DFT results

r2SCAN meta-GGA gives PdTl2Br6 (space group Fm-3m, #225) (remark: doubtful: two programs disagree under PBEsol) a density of 6.036 g cm⁻³. CHGNet 0.3.0 (machine-learned potential) gives WGe2 (space group P6222) (on the lattice of CrGe2) (remark: without LO-TO splitting) an ω_max(Γ) of 230 cm-1.